First-principles data

r2SCAN meta-GGA gives the (10-2) surface of Hf3C2O in C2/m a work function of 2.51 eV.
r2SCAN meta-GGA gives BiCuPdSe3 in P212121 a magnetization M of 0.00 μB per atom.